{"formula": "β-silicon nitride", "sg": "#176", "case": "substitutional Ge impurity at the N site, charge +2, spin 1/2, on the N site with 3 Si at a mean 1.73 Å, about C1 symmetry, nucleus: N with 3 Si at 1.68 to 1.75 Å, 3.24 Å from the atom with the most spin", "xc": "r2SCAN on HSE06 geometries", "remark": "this charge is never the stable one", "quadrupole coupling eQVzz/h of ¹⁴N [MHz]": -1.90, "net spin on the atom (in its Voronoi cell) [electrons]": 0.044}